Simulation summary

[TM] Pb4CdS5 (I4/m): electron effective mass m* = 0.21 m_e
[MACE-MPA-0 (machine-learned potential)] Hf2SnSiO8 (Cmm2): Voigt–Reuss–Hill shear modulus = 106.3 GPa, VRH-averaged elastic modulus E = 271.8 GPa, Hill-averaged Poisson ratio = 0.279, longitudinal wave speed cL in a polycrystal = 6.713 km/s, transverse acoustic velocity vT in polycrystalline form = 3.718 km/s, Debye temperature from elastic constants = 548.4 K
[DFT (PBEsol)] TaPtIn (F-43m): enthalpy of formation = -0.37 eV per atom
[MS0] Sr2CdBi2 (Cmc21): average volume per atom = 35.5 Å^3/atom